First-principles data

HSE06 hybrid DFT gives Na2LaSbTe3S (space group Pm, No. 6) an E_form of -1.13 eV per atom. PET-OMat-S (machine-learned potential) predicts that Mg5Hf3 (space group P4/mmm, No. 123) has an E_form of 0.01 eV per atom. DFT (PBEsol) gives ordered NaSe0.25S0.75 (space group P3m1, No. 156) an E_form of -0.83 eV per atom. r2SCAN meta-GGA predicts that HfAg (space group P4/nmm, No. 129) has an E_form of -0.11 eV per atom. MACE-MPA-0 (machine-learned potential) gives TiPdAl (space group P63/mmc, No. 194) an E_form of -0.68 eV per atom. HSE06 hybrid DFT predicts that Fe7GaAl4 (space group P-3m1) (remark: doubtful: it includes the strain energy of another functional's geometry) has an E_form of -0.09 eV per atom. DFT-LDA predicts that Mn3Pt12Ga (space group P4/mmm, No. 123) (remark: doubtful: it includes the strain energy of another functional's geometry) has an E_form of -0.29 eV per atom. MACE-MPA-0 (machine-learned potential) predicts that Ta2Pd (space group Fmmm, No. 69) has an E_form of -0.23 eV per atom. DFT-LDA predicts that BaGeAsP (space group I212121) (remark: doubtful: it includes the strain energy of another functional's geometry) has an E_form of -0.57 eV per atom. r2SCAN+D3(BJ) gives ordered In0.5Ga0.5Te (space group P-3m1, No. 164) an E_form of -0.41 eV per atom. r2SCAN+SOC gives Ti4IrAu (space group P4/mmm, No. 123) (remark: doubtful: it includes the strain energy of another functional's geometry) an E_form of -0.59 eV per atom. rev-vdW-DF2 predicts that InBiSb2Ga2Te9 (space group Cm) has an E_form of -0.16 eV per atom. HSE06 hybrid DFT gives IrCoAl2 (space group P4/mmm) (remark: doubtful: it includes the strain energy of another functional's geometry) an E_form of -0.85 eV per atom. DFT-LDA predicts that ordered Mg0.75Zn0.25O (space group Pm, No. 6) (remark: doubtful: it includes the strain energy of another functional's geometry) has an E_form of -2.65 eV per atom. SevenNet-l3i5 (machine-learned potential) gives BaPd2Ga (space group Pmmn) an E_form of -0.68 eV per atom. PET-OMat-S (machine-learned potential) gives Y6GaSb2 (space group P-62m, No. 189) an E_form of -0.71 eV per atom. DFT (PBEsol) gives Mn2IrO4 (space group Cmmm, No. 65) an E_form of -1.06 eV per atom. DFT-LDA predicts that ordered Hf0.8Ti0.2Zn (space group P4/mmm, No. 123) (remark: doubtful: it includes the strain energy of another functional's geometry) has an E_form of -0.16 eV per atom. DFT (PBEsol) gives Ag7Zn2Ga2 (space group Imm2, No. 44) an E_form of -0.02 eV per atom. DFT (PBEsol) gives WCo5Al4 (space group P4/mmm, No. 123) an E_form of -0.49 eV per atom. HSE06 hybrid DFT gives Ta7Ir6 (space group R-3m, No. 166) (remark: doubtful: it includes the strain energy of another functional's geometry) an E_form of -0.65 eV per atom. DFT-LDA predicts that TaO2I (space group Cmcm, No. 63) (remark: doubtful: it includes the strain energy of another functional's geometry) has an E_form of -2.54 eV per atom. HSE06 hybrid DFT gives B20 PtAl an E_form of -1.24 eV per atom. In experiments on it, the formation enthalpy is -47.95 kcal/mol (298 K). DFT (PBEsol) gives Ti3Si (space group Pm-3n) an E_form of -0.50 eV per atom. PET-OMat-S (machine-learned potential) gives TiAuAl (space group P-6m2, No. 187) an E_form of -0.48 eV per atom. DFT-LDA gives HfZr2N (space group Immm) an E_form of -1.23 eV per atom. r2SCAN meta-GGA predicts that Ti3Co (space group Imm2, No. 44) (remark: doubtful: it includes the strain energy of another functional's geometry) has an E_form of -0.11 eV per atom. MACE-MPA-0 (machine-learned potential) gives Co4PtNi (space group Pmm2, No. 25) an E_form of -0.02 eV per atom. r2SCAN meta-GGA gives TaPt8 (space group I4/mmm) an E_form of -0.44 eV per atom. r2SCAN meta-GGA predicts that Sr3Pb2Nb4O15 (space group P3m1, No. 156) has an E_form of -2.88 eV per atom. DFT (PBEsol) predicts that Mn4Pt2CuAg (space group C222, No. 21) (remark: not the ground state) has an E_form of 0.07 eV per atom. MACE-MPA-0 (machine-learned potential) predicts that ordered Cs0.5Rb0.5AuO (space group Immm, No. 71) has an E_form of -0.93 eV per atom.